Simulation summary

low-density a-InGaZnO<sub>4</sub> model with ρ = 4.75 g·cm⁻³, O atom (bonded to 1 In, 1 Ga and 1 Zn; to 2 In, 1 Ga and 1 Zn without the defect; 2.24 Å from the defect) at an O vacancy (charge +2; the missing O was bonded to 1 In, 1 Ga and 2 Zn; nearest metals Zn at 1.9 Å, Ga at 2.2 Å, In at 2.6 Å, Zn at 2.7 Å and Zn at 3.0 Å) | r2SCAN meta-GGA (remark: not checked against measurements; a learned potential made the glass; includes a lasting rearrangement of the glass; without the cell's charged background, about 0.2 eV higher per unit of positive charge; with the core hole its sign may differ) | initial-state O 1s binding energy relative to the average for oxygen in the defect-free film: -0.06 eV | defect-induced initial-state shift in the O 1s binding energy of the same atom: 0.01 eV
am-Ga<sub>2</sub>O<sub>3</sub>, O atom (bonded to 3 Ga; 3.61 Å from the defect) (the lower in shift of 2 such) at interstitial H (charge -1; as a hydroxyl; nearest metals Ga at 2.3 Å, Ga at 2.5 Å, Ga at 2.7 Å, Ga at 2.8 Å and Ga at 3.0 Å) | r2SCAN meta-GGA (remark: not checked against measurements; a learned potential made the glass; metals trap two of the electrons; includes a lasting rearrangement of the glass; without the cell's charged background, about 0.2 eV higher per unit of positive charge; with the core hole its sign may differ) | initial-state O 1s binding energy relative to the average for oxygen in the defect-free film: -0.53 eV | defect-induced initial-state shift in the O 1s binding energy of the same atom: 0.18 eV
amorphous In-Zn mixed oxide with a molar In-to-Zn ratio of 1:2, O atom (bonded to 1 In and 2 Zn; to 1 In and 3 Zn without the defect; 1.75 Å from the defect) at interstitial H (charge +1; as a hydroxyl; nearest metals Zn at 2.3 Å, Zn at 2.5 Å, Zn at 2.5 Å, In at 2.6 Å and Zn at 2.7 Å) | r2SCAN meta-GGA (remark: not checked against measurements; a learned potential made the glass; without the cell's charged background, about 0.2 eV higher per unit of positive charge; with the core hole its sign may differ) | initial-state O 1s binding energy relative to the average for oxygen in the defect-free film: -0.34 eV | defect-induced initial-state shift in the O 1s binding energy of the same atom: 0.19 eV